DFT results

Q: What does BEEF-vdW give for NiAgCu2Al6 [P3m1]?
A: The density of states within about 0.4 eV of the Fermi level is 0.269 states/eV per atom.

Task: estimate the M11-L result for HfZrWTiTe₈ [C2].
Answer: density of states within about 0.4 eV of the Fermi level 0.577 states/eV per atom

Task: estimate the LDA result for Zn substituting for Mn in MoMnCo2 [P4/mmm] (1 in 8).
Answer: density of states within about 0.4 eV of the Fermi level 0.992 states/eV per atom, spin polarisation near the Fermi level -2.03 %, net spin moment of the cell 5.267 μB and largest spin moment on one atom 0.951 μB

Task: estimate the PBEsol result for Pt₂Au₄GaSn₅ [P1] (dopants on mutually distant sites).
Answer: density of states within about 0.4 eV of the Fermi level 0.396 states/eV per atom and interaction energy of the pair (negative for attraction) -0.026 eV

Task: estimate the HSE06 result for Sr2Pt4AlGe3 [P-4m2].
Answer: density of states within about 0.4 eV of the Fermi level 0.432 states/eV per atom

Q: What does MVS give for a Si_Ge center (next to 3 Pd) in La₂PdCuGe₂ [P6̄m2] (x_Si = 25%)?
A: The density of states within about 0.4 eV of the Fermi level is 0.454 states/eV per atom.

Task: estimate the r2SCAN result for a Ni_Co center (8-fold site) in MnCo₃Ga₄ [P4/mmm] (1 in every 12 substituted) (remark: doubtful).
Answer: density of states within about 0.4 eV of the Fermi level 0.402 states/eV per atom, spin polarisation near the Fermi level -7.58 %, net spin moment of the cell 8.75 μB and largest spin moment on one atom 3.296 μB

Task: estimate the r2SCAN result for a Pd_Pt center (6-fold site) in La₃Pt₄Ga₄ [C2/m] (1 in every 12 substituted).
Answer: density of states within about 0.4 eV of the Fermi level 0.470 states/eV per atom

Task: estimate the PBEsol result for a Co_Mn center in LaMnAl₃ [R3̄m] (1 in every 7 substituted).
Answer: density of states within about 0.4 eV of the Fermi level 0.369 states/eV per atom

Task: estimate the r2SCAN result for Sn₂HgSeTe₂ [C2].
Answer: density of states within about 0.4 eV of the Fermi level 0.367 states/eV per atom

Q: What does r2SCAN give for a neutral Ti vacancy (next to 4 O) in Ti8CO4 [P-4m2] (26-atom cell)?
A: The density of states within about 0.4 eV of the Fermi level is 0.632 states/eV per atom.

Q: What does MS-B86bl give for Bi substituting for Si in A15 Nb3Si [Pm-3n] (12.5% Bi)?
A: The density of states within about 0.4 eV of the Fermi level is 1.005 states/eV per atom.

Q: What does PBEsol give for YAl₂In₃Te₆ [C2/m]?
A: The density of states within about 0.4 eV of the Fermi level is 0.323 states/eV per atom.

Task: estimate the HSE06 result for CaYSeS [R3m].
Answer: density of states within about 0.4 eV of the Fermi level 0.305 states/eV per atom

Task: estimate the PBEsol result for RuPtNi₂ [P4/mmm].
Answer: density of states within about 0.4 eV of the Fermi level 1.293 states/eV per atom

Task: estimate the r2SCAN+SOC result for ZrSnTe₄ [Imma].
Answer: density of states within about 0.4 eV of the Fermi level 0.421 states/eV per atom

Task: estimate the HISS result for Si substituting for Ga (5-fold site) in La2ZnGa3Al4 [P-4m2] (1 in 12).
Answer: density of states within about 0.4 eV of the Fermi level 0.332 states/eV per atom

Task: estimate the r2SCAN+D3(BJ) result for CaAg2GaS4 [I-42m].
Answer: density of states within about 0.4 eV of the Fermi level 0.232 states/eV per atom

Task: estimate the r2SCAN result for Co₂Cu₃ [C2/m].
Answer: density of states within about 0.4 eV of the Fermi level 0.702 states/eV per atom, spin polarisation near the Fermi level -59.41 % and largest spin moment on one atom 1.865 μB

Q: What does r2SCAN give for VMn₃Se₆ [R3] (remark: not the ground state)?
A: The density of states within about 0.4 eV of the Fermi level is 0.387 states/eV per atom, the spin polarisation near the Fermi level is 99.26 % and the largest spin moment on one atom is 4.094 μB.

Q: What does PBEsol give for AlNb2W5 [Pm]?
A: The density of states within about 0.4 eV of the Fermi level is 0.676 states/eV per atom, the shear modulus (Hill average) is 97.73 GPa, the Young's modulus (Hill average) is 259.7 GPa, the highest zone-centre vibration of the computed cell is 336.8 cm⁻¹, the Poisson's ratio (Hill average) is 0.329 and the longitudinal speed of sound in a polycrystal is 5.104 km/s.

Task: estimate the r2SCAN+rVV10 result for a Mn_Pd center (12-fold site) in Pd₅AgSe [P4/mmm] (1 in every 20 substituted).
Answer: density of states within about 0.4 eV of the Fermi level 0.458 states/eV per atom, spin polarisation near the Fermi level -4.45 %, net spin moment of the cell 4.865 μB and largest spin moment on one atom 4.388 μB

Task: estimate the LAK result for HfTi3Ga2 [Pmc21].
Answer: density of states within about 0.4 eV of the Fermi level 0.928 states/eV per atom

Q: What does WC give for As substituting for Te (site 1 of 3) in Sc4STe5 [P-1] (1 in 15)?
A: The density of states within about 0.4 eV of the Fermi level is 0.302 states/eV per atom.